Calculated properties

r²SCAN+rVV10 run on one adsorbed Bi atom on the bare (100) surface of ZrN (remark: this method missed its lab check on barriers; the program warned about an electronic state) finished: hopping diffusion barrier in the easiest direction = 0.690 eV